Calculated properties

r2SCAN+rVV10 gives C6H10INO2 (P-1) an effective mass of electrons of 3.19 m_0.